First-principles data

Task: estimate the ωB97M-V//ωB97X-D3(BJ) result for gaseous SiBr2I (name: dibromoiodosilyl radical) (remark: not checked against measurements).
Answer: vertical ionization potential 8.38 eV, vertical electron affinity (VEA) 2.29 eV, adiabatic EA 3.26 eV and VDE (anion) 3.83 eV

Task: estimate the DFT (r2SCAN) result for an O atom (bonded to 2 In and 1 Ga; 3.66 Å from the defect) at an O vacancy holding one H (charge -1; as H on metal; the missing O was bonded to 1 In, 1 Ga and 1 Zn; nearest metals In at 2.0 Å, Zn at 2.0 Å, Ga at 2.0 Å, Ga at 3.0 Å and Zn at 3.7 Å) in a-InGaZnO4 (low density, 4.75 g/cc) (remark: such values missed their lab check; a learned potential made the glass; it may ionize in a larger cell; metals trap two of the electrons, and in HSE06 such forms are almost never as stable as charge +1).
Answer: nuclear quadrupole coupling constant C_Q of ¹⁷O 5.62 MHz and asymmetry parameter η of the electric field gradient tensor 0.25

Task: estimate the rev-vdW-DF2 result for the surface reaction CH2NH2_ads → CHNH2_ads + H_ads on single-crystal Ir(111).
Answer: C-H bond length in the transition state (breaking bond) 1.43 angstrom, modulus of the imaginary harmonic frequency of the transition structure on a rigid slab 686 cm^-1, Bader charge on the adsorbate in the transition state (net) -0.01 e and ΔE_ZPE‡ for the forward reaction -0.14 eV

Task: estimate the r²SCAN on r²SCAN+rVV10 geometries result for one Xe atom in hydrogenated amorphous silicon carbonitride (SiCN:H) with 21% H (modelled as Si46N32C26H28) (at one cell's bottleneck, in a ring of 9 Si, 4 C and 5 N atoms, centred 1.3 Å from the nearest atom of the undisturbed glass, closest contact Xe to H 2.36 Å) (remark: not checked against measurements; the glass is a bond-switching model).
Answer: bottleneck energy of the easiest permeation path through the glass, relative to the permeant in vacuum 5.22 eV and overall diffusion barrier along the optimal minimum-energy path (MEP) through the glass, referenced to the lowest-energy site 3.82 eV